ωB97M-V/SMD//B3LYP-D4 with no outer waters and a literature proton hydration energy gives the reaction [Sb(H3SiO4)(OH)2] + H2O ⇌ [Sb(H2SiO4)(OH)2(H2O)]⁻ + H⁺ in aqueous solution (ligand, in any protonation state: silicate) (remark: this method missed its lab check; the method's mean absolute error on like measurements is 4.1 log units) an acidity constant pK_a at 25 °C of 12.7 and a standard Gibbs free energy of reaction at 25 °C of 72.5 kJ mol⁻¹.
PBE0-D3(BJ)/SMD//B3LYP-D4 with no outer waters and a literature proton hydration energy predicts that the aqueous equilibrium [Pb(C2H5O7P2)(H2O)3]⁻ ⇌ [Pb(C2H4O7P2)(H2O)]²⁻ + 2 H2O + H⁺ (ligand, in any protonation state: 1-hydroxyethane-1,1-diphosphonate) (remark: the same calculation in ωB97M-V/SMD missed its lab check; the method's mean absolute error on like measurements is 4.1 log units) has an acidity constant pK_a at 25 °C of 6.3.